DFT results

## P63/mmc Ho(10-10) on P-3m1 Ba3MgNb2O9(01-11)
r²SCAN+rVV10 with HSE06 band edges results
remark: this method failed a lab check: a barrier's change between two metals on one substrate; 4f levels left out
Schottky barrier height for electrons: 0.20 eV
Schottky barrier height for holes: 4.05 eV

## gallium(010) on top of W-terminated tungsten carbide-type tungsten carbide (0001)
r²SCAN+rVV10 results
ideal work of separation: 3.21 J m⁻²
equilibrium interface separation deq: 2.11 angstrom

## SrNb4O6(001) grown on cubic cadmium sulfide (100)
r²SCAN+rVV10 results
closest atomic contact across the interface: 2.29 angstrom
interface dipole barrier: -2.30 eV

## neodymium(0001) grown on calcium oxide (100)
r²SCAN+rVV10 results
remark: this method failed a lab check: work of separation
ideal work of separation: 0.93 J m⁻²

## junction between LaxY1−xInO3 (x = 0.5) and strontium zirconate, coherently strained to (001)-oriented SrZrO3
a dielectric-dependent hybrid+SOC results
remark: this method failed a lab check: barrier for electrons
band offset CBM(SrZrO3) − CBM(La0.5Y0.5InO3): 0.589 eV

## AlInP2(001) [zincblende (100)]/beryllium telluride (100) interface, coincidence cell 2
r²SCAN+rVV10 with dielectric-dependent hybrid r²SCAN band edges results
remark: not checked against measurements
band offset VBM(AlInP2) − VBM(BeTe): -0.73 eV
band offset CBM(AlInP2) − CBM(BeTe): -1.08 eV

## TiC on GaAs(110)
r²SCAN results
interfacial energy: 0.43 J m⁻²

## Pd5B2 on c-BN(110)
r²SCAN results
interfacial energy: 3.74 J m⁻²